Calculated properties

[r2SCAN+U] cubic AgCu3Co4O12 in #204: L* = 67, color coordinate a* = -5, yellowness (b*) = -4, CIELAB chroma C* = 6
[r2SCAN+rVV10] monoclinic TlAg2RuBr8 in #10: principal EFG component Vzz at the Tl site = 11.4 ×10²¹ V/m², EFG asymmetry parameter η at the Tl site = 0.19, principal EFG component Vzz at the Ag site = 3.56 ×10²¹ V/m², EFG asymmetry parameter η at the Ag site = 0.13, principal EFG component Vzz at the Ru site = -4.38 ×10²¹ V/m², EFG asymmetry parameter η at the Ru site = 0.05
[r2SCAN shifted to the HSE06 gap] tetragonal SrY2PtO5 in #127: photon energy at which the direct absorption coefficient reaches 1 μm⁻¹ = 4.30 eV, calculated energy difference ΔE (absorption onset minus band gap) = 0.04 eV, photon energy at which the direct absorption coefficient reaches 10 μm⁻¹ = 4.57 eV, direct contribution to the absorption coefficient at 589 nm = 0.00 per μm, limiting efficiency of a 0.5-micrometre-thick solar cell based on the direct absorption spectrum = 0.0 %
[r2SCAN+rVV10] tetragonal LiGa3I4 in #139: ΔHf = -0.5 eV atom⁻¹
[r2SCAN] orthorhombic LaMg7Cu5 in #44: DOS at the Fermi level = 0.49 per eV per atom
[r2SCAN] hexagonal SrAgGa in #187: unscreened plasma frequency = 5.47 eV, RMS Fermi velocity = 7.26 ×10⁵ m/s, ρλ = 12.6 ×10⁻¹⁶ Ω m², lowest plasma frequency ωp = 5.25 eV, largest principal plasma frequency = 5.58 eV, figure of merit ρλ along the optimal transport axis = 12.6 ×10⁻¹⁶ Ω m²
[r2SCAN+U] tetragonal MnHfTaO6 in #102: D_calc = 8.07 g/cc
[r2SCAN] tetragonal NbW5Mo4 in #123: 11 component of the elastic stiffness tensor in Voigt notation = 504 GPa, 12 component of the elastic stiffness tensor in Voigt notation = 178 GPa, 13 component of the elastic stiffness tensor in Voigt notation = 178 GPa, 33 component of the elastic stiffness tensor in Voigt notation = 495 GPa, 44 component of the elastic stiffness tensor in Voigt notation = 116 GPa, 66 component of the elastic stiffness tensor in Voigt notation = 118 GPa
[r2SCAN] cubic Ba2NiPdZn6 in #225: imaginary dielectric function ε2 (interband only) at 0.5 eV = 32, imaginary dielectric function ε2 (interband only) at 0.75 eV = 31, imaginary dielectric function ε2 (interband only) at 1 eV = 6.4, imaginary dielectric function ε2 (interband only) at 1.25 eV = 5.1, imaginary dielectric function ε2 (interband only) at 1.5 eV = 11, imaginary dielectric function ε2 (interband only) at 2 eV = 14
[r2SCAN] Pd5Sb2 in C2/m: imaginary dielectric function ε2 (interband only) at 0.5 eV = 56, imaginary dielectric function ε2 (interband only) at 0.75 eV = 49, imaginary dielectric function ε2 (interband only) at 1 eV = 33, imaginary dielectric function ε2 (interband only) at 1.25 eV = 23, imaginary dielectric function ε2 (interband only) at 1.5 eV = 18, imaginary dielectric function ε2 (interband only) at 2 eV = 15
[r2SCAN] trigonal CoNi2Ga6 in #164: 11 component of the elastic stiffness tensor in Voigt notation = 180 GPa, 12 component of the elastic stiffness tensor in Voigt notation = 94.3 GPa, 13 component of the elastic stiffness tensor in Voigt notation = 90.7 GPa, 33 component of the elastic stiffness tensor in Voigt notation = 183 GPa, 44 component of the elastic stiffness tensor in Voigt notation = 41.2 GPa, 14 component of the elastic stiffness tensor in Voigt notation = -5.7 GPa
[r2SCAN] orthorhombic NiCu in #62: d ln μ/d ln V of the magnetic moment μ = 3.37, bulk modulus under hydrostatic loading = 184 GPa
[r2SCAN] tetragonal MnRhAl2 in #123: free-carrier plasma energy without interband screening = 3.92 eV, energy of the lowest plasmon mode = 19.20 eV, −Re(ε)/Im(ε) at a wavelength of 633 nm = 0.13, solar absorptance αs (opaque) = 41 %, visible light transmittance of a 10 nm film = 27 %, average imaginary part of the interband relative permittivity (800–2500 nm) = 41
[r2SCAN+rVV10] hexagonal WMo2S6 in #187: me* in the ab plane = 0.50 m₀, effective electron mass in the c direction = 5.4 m₀
[r2SCAN] tetragonal ZrTaMn2Ir2Al2 in #115: worst-axis ρ0λ = 22.1 ×10⁻¹⁶ Ω m²
[r2SCAN+rVV10] C6H4AgNO2 in P21/c: hole effective mass mh* at 11° from the (100) normal = 13 m₀, hole effective mass along [010] = 37 m₀
[r2SCAN+rVV10] La3Rh3Bi4 in I-43d: La-5d N(EF) per eV per La atom = 0.60, La-4f N(EF) per eV per La atom = 0.091, Rh-4d N(EF) per eV per Rh atom = 0.77, Bi-6s N(EF) per eV per Bi atom = 0.020, Bi-6p N(EF) per eV per Bi atom = 0.62
[r2SCAN] monoclinic Y3Co2Ge4 in #12: net magnetization = 0.0 μB/atom
[r2SCAN] orthorhombic Y3GaN in #63: 44 component of the elastic stiffness tensor in Voigt notation = 59.8 GPa, 55 component of the elastic stiffness tensor in Voigt notation = 61.1 GPa, 66 component of the elastic stiffness tensor in Voigt notation = 61.6 GPa
[r2SCAN+U+rVV10] tetragonal HgFeBr4 in #112: mean atoms-in-molecules (AIM) charge on Hg = 0.70 e, mean atoms-in-molecules (AIM) charge on Fe = 1.20 e, mean atoms-in-molecules (AIM) charge on Br = -0.48 e
[r2SCAN] tetragonal HfCo4Ga3 in #123: electronic density of states N(EF) with SO coupling = 0.28 per eV per atom
[r2SCAN+U shifted to the HSE06 gap] triclinic MgFeAlCr3O8 in #1: refractive index n (λ → ∞) = 2.02, high-frequency dielectric constant ε∞ = 4.09, refractive index at 589 nm = 2.08, birefringence Δn at long wavelengths = 0.032, birefringence at 589 nm = 0.043, Abbe number (νd) = 23
[r2SCAN+rVV10] monoclinic K2CaCl6 in #12: me* (12° from [001]) = 32 m₀
[r2SCAN] hexagonal Ca3NiGa3Ge2 in #189: imaginary dielectric function ε2 (interband only) at 3 eV = 14, imaginary dielectric function ε2 (interband only) at 5 eV = 6.0